Simulation summary

Hf3ZrTi2N6 (space group P-1), V substituting for Ti, 1 in 4 / LDA / density of states within about 0.4 eV of the Fermi level: 0.383 states/eV per atom / spin polarisation near the Fermi level: 0.27 % / largest spin moment on one atom: 0.964 μB
tin carbide (space group #186) / vdW-DF-C09 (remark: doubtful: it includes the strain energy of another functional's geometry) / energy of formation: 0.81 eV/atom
PtCuAl4 (space group I422), (100) surface, 6.1 Å film / PBEsol / mean distance to the nearest neighbour: 2.495 Å / distance between the film's outermost nuclei: 4.831 Å / shortest distance between two atoms: 2.482 Å
FeB (space group Pnma), (001) surface, 7.9 Å film / PBEsol / net moment: 0.80 μB/atom
In2GaP2Sb (space group #156) / PBE (remark: doubtful) / elastic constant C44: 24.74 GPa / Poisson's ratio (Hill average): 0.304 / Vickers hardness (empirical estimate): 3.484 GPa / longitudinal speed of sound in a polycrystal: 4.117 km/s / transverse speed of sound in a polycrystal: 2.185 km/s / elastic Debye temperature: 240.4 K
RuPb2 (space group P42/mnm) / PBEsol / calculated band gap: 0.00 eV
gallium selenide, neutral Ga_Se defect in a sheet, 32-atom simulation cell / r2SCAN (remark: doubtful) / electron affinity: 4.43 eV
molybdenum, (001)-oriented surface, thickness t = 7.8 Å / PBE / density of states within about 0.2 eV of the Fermi level: 1.383 states/eV per atom